DFT results

LDA on r2SCAN+rVV10 geometries run on unsupported (001) nanosheet comprising 6 cationic layers of orthorhombic Pca21-Hf₀.₅Zr₀.₅O₂, polar axis c, Hf and Zr in alternate planes, 1×2 cell, with 2 × (OH⁻ added on the positive face and H⁺ added on the negative face), doped with 2 La for Hf and 1 O vacancy per 53 Å² cell, dopants in the outermost cation layer at the polarization's positive face (remark: the same calculation in r2SCAN+rVV10 missed its lab check; includes a lasting rearrangement of the host; the doped film is only metastable with the dopants in the middle) finished: segregation energy from the film's middle (negative if favorable) = -1.084 eV per La
TASK run on silicon vacancy near the interface between SiO₂ and Si₀.₇₅Ge₀.₂₅(110) strained to the Si lattice, 4.5 angstroms inside the Si₀.₇₅Ge₀.₂₅ from interface 2, at a site with 1 Ge and 3 Si bonds (remark: one site in one model; a broken-symmetry spin state; the same calculation in HSE06 missed its lab check) finished: effective correlation energy U (charge 0) = 0.75 eV
harmonic transition-state theory on RPBE//rev-vdW-DF2 run on dissociation of adsorbed NH₃ into NH₂* and H* on Si-terminated t-MoSi₂(112) (tetragonal) finished: log10 of the forward rate constant in s⁻¹ (200 °C) = 4.0, log10 of the forward rate constant in s⁻¹ (300 °C) = 5.5, log10 of the forward rate constant in s⁻¹ (400 °C) = 6.5, log10 of the backward rate constant in s⁻¹ (300 °C, per site at unit coverages) = -0.9, log10 of the reaction probability per collision from the gas (300 °C) = -5.6
r2SCAN on r2SCAN+rVV10 geometries run on H-terminated Si₀.₅Ge₀.₅(100)-(2×1) (one H per dimer atom), F atom (bonded to Si of the surface; one of 2 alike) of reacted SF6 (split into F4S (with no bond to the surface) and 2 × F (on Si)), 0.82 nm⁻² coverage (remark: one random arrangement of the alloy; other products may be lower) finished: Bader charge of F (ground state) = -0.87 e, Bader charge of F (with the core hole, counting its charge) = -0.07 e, adsorbate's gain of Bader electrons with the core hole (which overstates the charge transfer) = 0.17
RPBE//rev-vdW-DF2 run on CH₃N(C)CH₂C adsorbed on the Ni(111) surface (remark: the same calculation in rev-vdW-DF2 missed its lab check) finished: formation energy (against CH4(g), NH3(g) and H2(g)) = 5.96 eV
optB88-vdW//rev-vdW-DF2 run on Ti(C₆H₆)(NH₃)(ads) → Ti(C₆H₆)(NH₂)(ads) + H(ads) on TiN(100) with mixed N/Ti termination (remark: this method puts whole depositions too far uphill) finished: reaction energy (each species adsorbed separately) = -0.66 eV
harmonic transition-state theory on r2SCAN+rVV10//rev-vdW-DF2 run on splitting of Mo(PF₂)₂(PF₃)₃* into co-products Mo(PF₂)(PF₃)₃* and PF₂* on the (110) face of molybdenum (remark: the same calculation in rev-vdW-DF2 missed its lab check on barriers; a bond is so stretched that an adsorbate may be little more than its pieces; the path may not begin at the reactant's pose) finished: log10 of the forward rate constant in s⁻¹ (200 °C) = 9.0, log10 of the forward rate constant in s⁻¹ (300 °C) = 9.7, log10 of the forward rate constant in s⁻¹ (400 °C) = 10.2
LDA on r2SCAN+rVV10 geometries run on 6-cation-layer α-Al₂O₃(112̄0) slab (corundum, R3̄c) in vacuum, top and bottom surfaces each with 2 NH₃ added per 36 Å², Miller indices of the 4.8 × 4.8 × 13.0 Å cell (remark: not checked against measurements; sensitive to the arrangement of H) finished: magnitude of the difference between its faces' vacuum levels = 0.00 eV